Simulation summary

AlAsO3 (Pnma), (201) surface / r²SCAN (remark: perhaps lowered by a distortion) / specific surface energy: 0.36 J m⁻²
VTi4Ge3 (P-31m, no. 162), (11-22)-oriented surface / r²SCAN / specific surface energy: 1.94 J m⁻²
Zr5Bi (Cmmm), (100) surface / r²SCAN / specific surface energy: 1.41 J m⁻²
Bi2PdNiSr (P2_1/m, no. 11), (010)-oriented surface, spin polarization neglected / r²SCAN / specific surface energy: 0.63 J m⁻²
Mo5Cu4O17 (P-1, no. 2), (1-10)-oriented surface / r²SCAN / specific surface energy: 0.40 J m⁻²
WV7 (R-3m, no. 166), (11-20)-oriented surface / r²SCAN / specific surface energy: 2.63 J m⁻²
TiZrAs (I4/mmm, no. 139), (110)-oriented surface / r²SCAN / specific surface energy: 1.82 J m⁻²
FeB-type titanium monosilicide, (110)-oriented surface / r²SCAN / specific surface energy: 1.91 J m⁻²
montebrasite (LiAlPO5H), (01-2)-oriented surface / r²SCAN / specific surface energy: 0.88 J m⁻²
Hg3Te2Br2 (I2_13, no. 199), (211)-oriented surface / r2SCAN+rVV10 / specific surface energy: 0.41 J m⁻²
Ir5Co (Cmmm, no. 65), (111)-oriented surface / r²SCAN / specific surface energy: 2.78 J m⁻²
ZrPbO4 (I4_1/a, no. 88), (114)-oriented surface / r²SCAN / specific surface energy: 1.23 J m⁻²